Computed values

1. a shorted capacitor of wurtzite Al0.86Sc0.14N (0001) between Mo-ended MoN(0001) electrodes, 8 cation planes thick, ordered alloy with zigzag chains of the rarer cation, NiAs-type MoN strained to fit the film, abrupt single-domain model, at the interface that the polarization points away from: r2SCAN+rVV10 (remark: not checked against measurements) surface density of contacts between the film's Sc and the electrode's Mo 6.6 per nm², shortest contact distance between film Sc and electrode Mo atoms 2.92 angstrom, interatomic distance averaged over Sc(film)···Mo(electrode) contacts 3.18 angstrom